First-principles data

ZnMg5S6 (Cmmm, no. 65)
functional: r²SCAN
volume: 17 Å³/atom

VSiC2 (P63mc, no. 186)
functional: PBE
electronic density of states near the Fermi level (within about 0.2 eV): 0.503 states/eV per atom

ordered Hf0.5Ti0.5WSi2 (Pm, no. 6)
functional: SevenNet-0 (machine-learned potential)
ΔEf: -0.5 eV atom⁻¹

SbNbP2Cl2 (P-6m2, no. 187)
functional: PBE+D3(BJ)
D_calc: 4.061 g/cc
average nearest-neighbor distance ⟨dNN⟩: 2.652 Å
a: 3.702 Å
c-axis length: 11.97 Å
average Nb-site bond length (6 nearest neighbors): 2.444 Å